Calculated properties

Within r2SCAN+rVV10 with independent particles and r2SCAN+rVV10's gap, GeAs$_{2}$Te$_{4}$ in R$\bar{3}$m is found to have an independent-particle electronic dielectric constant of 71.17 and a spread in the absorption edge across light polarizations of 0.00 eV.